First-principles data

LDA run on AgSb2Au (Cmmm), at 4.5 GPa finished: cell volume per atom = 20.5 A^3/atom